When LiAlI₄ (lithium tetraiodoaluminate) in I4̄ is calculated with PET-OMAD-S+D3(BJ) (machine-learned potential), the lowest optical phonon frequency at Γ (imaginary shown as negative) is 39.10 cm^-1.